Computed values

* tetragonal InAlP2 in P-4m2, +3% [001] uniaxial strain, lateral dimensions fixed: r²SCAN energy difference ΔE with respect to the unstrained lattice 7.136 meV/atom, applied uniaxial stress (σ > 0 for tension) 3.356 GPa